amorphous SiO2 film surface with an areal OH density of 4.1/nm², reaction [C2H3O2]* + HfI4 → I* + [C2H3O2]HfI3 at a full inhibitor layer of acetic acid (bound by AcOH + OH* → C2H3O2* + H2O; 3.4 per nm²), 1.45 nm² periodic slab model by optB88-vdW//r2SCAN+rVV10 (remark: not checked against measurements; one patch of a glass that a learned potential made; the slab has a lower form) => ΔE‡ relative to the separated reactants 0.31 eV, activation energy Ea referenced to the adsorbed state 1.80 eV, energy of the adsorbed products relative to the separated reactants -0.77 eV, reaction energy including product desorption, relative to the separated reactants 0.28 eV